- trigonal Cd$_{5}$TeSe$_{4}$ (P3m1, No. 156), temperature: 300, doping: 20: DFT-r2SCAN maximum p-type power factor along the best axis at room temperature (τ = 10 fs) 4.8 μW/(cm K²), thermoelectric power factor (PF) anisotropy ratio, best/worst axis, with hole doping optimised for the best axis (T = 300 K) 1000